Calculated properties

With HSE06, we obtain for SnSiO4 (Pmma) an energy relative to the F-43m ordering of 34.13 meV/atom.